PBEsol ΔSCF on r²SCAN+rVV10 geometries run on amorphous Al2O3 surface with F at an areal density of 7.2 atoms/nm², Al atom (bonded to 2 C and Cl, and to F of the surface) of intact adsorbed AlMe2Cl, θ = 0.90 nm⁻² (remark: not checked against measurements; one small patch, and a learned potential made the glass; the surface is metastable, as it has a lower form; a bond of the surface opens) finished: Al 2p3/2 core-level shift (CLS) referenced to Al coordinated by 2 C and Cl in the free AlMe2Cl molecule = -0.44 eV